Zr6Zn23As in Fm-3m
functional: r2SCAN
bare plasma frequency ωpl: 2.30 eV
Fermi-surface rms average of vF: 2.74 ×10⁵ m/s
ρ0λ product: 27.1 ×10⁻¹⁶ Ω m²

orthorhombic CsBi₂Cl₇ in No. 65
functional: r2SCAN+rVV10
theoretical E_gap: 2.1 eV